r²SCAN (on a learned potential's structures, which DFT didn't relax again where its forces were small, with any size correction from that potential's own relaxations) predicts that Al1 Ca1 Ga1 Si1 (space group P3̄m1) (ion: Ga, by: vacancy, directions: 1) (remark: here with no correction for the supercell's size) has a migration barrier for Ga by vacancies along the easiest path of 0.38 eV.